Simulation summary

Crystal	Symmetry	Case	Method	Remark	Result
Sn5Ge3	P1	-	MACE-MPA-0 (machine-learned potential)	without LO-TO splitting	highest Γ-point phonon frequency 196 1/cm
cubic Rh-Zn-Al compound Rh2ZnAl	No. 225	+2% axial strain along [001] at fixed cross-section	HSE	without LO-TO splitting	highest Γ-point phonon frequency 290 1/cm
tetragonal La-Ru-Sn compound LaRuSn	No. 129	-	HSE	-	K_0 72 GPa
rhombohedral GaIn4PSb4	No. 160	-	PET-OMAD-S (machine-learned potential)	-	minimum optical phonon frequency ω_min at the Γ point (imaginary modes negative) 26.52 1/cm
ε-FeSi-type NiSi	-	-2.4% strain applied along the [001] axis	PET-MAD-S 1.6 (machine-learned potential)	-	E_strain -0.119 meV atom⁻¹; uniaxial stress (tension positive) 0.450 GPa
tetragonal Ba2TaSnO6 (barium tantalum tin oxide)	No. 123	-0.75% strain applied along the [110] axis	r²SCAN	-	a 4.143 Å; c 8.431 Å; theoretical density 7.693 g/cm^3; average nearest-neighbor distance 2.207 Å; smallest first-neighbour distance of tin 2.071 Å; largest Sn–ligand distance in the first coordination shell 2.256 Å
L10 AuCu	P4/mmm	+2% uniaxial strain along [100], other dimensions held	LDA+SOC	-	electronic density of states near the Fermi level (within about 0.2 eV) 0.298 states/eV per atom; average band velocity magnitude at E_F 9.287 10⁵ m/s
trigonal CaY2Te3 (calcium yttrium telluride)	No. 164	-	r²SCAN	-	bulk resistivity × MFP, c direction 152.2 10⁻¹⁶ Ω m²
tetragonal BaPdGaSi2 (barium palladium gallium silicide)	No. 107	-	LAK	-	atomic volume 21.5 Å3/atom
cubic Rb2NaCaF6 (rubidium sodium calcium fluoride)	No. 225	at 3 GPa	HISS	doubtful: a missing or small moment may come from starting with too little spin, or none	electronic density of states near the Fermi level (within about 0.2 eV) 1.314 states/eV per atom
ScAlO3	R-3	-	TM	-	formation energy per atom -3.33 eV atom⁻¹
tetragonal KAuSe2 (potassium gold selenide)	No. 127	biaxially strained by -2% in the (100) plane	HISS	-	computed minimum direct energy gap 2.410 eV; E_strain 4.990 meV atom⁻¹; direction-averaged in-plane stress σ_ip (positive for tension) -1.442 GPa
Cu3Au-type InNi3	-	-1% strain applied along the [110] axis	r²SCAN	-	total magnetic moment per atom 0.23 μ_B/atom
PbZnTe2	P-4m2	-	WC	-	computed electronic band gap 0.27 eV
tetragonal BaSr2GaO (barium strontium gallium oxide)	No. 123	-	SevenNet-0 (machine-learned potential)	-	atomic volume 29.2 Å3/atom
tetragonal Pb4S2SeTe	No. 99	-	SCAN	-	atomic volume 29.7 Å3/atom
CaRu2SiP	I4mm	-	PET-OMat-S (machine-learned potential)	-	atomic volume 16.6 Å3/atom
hexagonal BaGeSi	No. 187	-	vdW-DF3-opt2	doubtful	average band velocity magnitude at E_F 4.870 10⁵ m/s
tetragonal Zr5TaSi4 (zirconium tantalum silicide)	No. 83	-	r²SCAN	-	atomic volume 18.2 Å3/atom
hexagonal ZrTiGe (zirconium titanium germanide)	No. 189	-	MACE-MPA-0 (machine-learned potential)	-	atomic volume 18.0 Å3/atom
orthorhombic Ag-Au-Cu compound AgAu2Cu5	No. 65	-	MS1	-	formation energy per atom -0.04 eV atom⁻¹
orthorhombic Al2PAsO8	No. 65	with the lattice vectors of Al2PSbO8	GGA-PBEsol	-	minimum optical phonon frequency ω_min at the Γ point (imaginary modes negative) 202.0 1/cm
monoclinic Sn2HfS5Se	No. 8	-	r2SCAN+D3(BJ)	without LO-TO splitting	highest Γ-point phonon frequency 333 1/cm
vulcanite CuTe	No. 59	(001) in-plane biaxial strain of +4.5%, no out-of-plane cell relaxation	HSE06+D3(BJ)	-	minimum optical phonon frequency ω_min at the Γ point (imaginary modes negative) 71.35 1/cm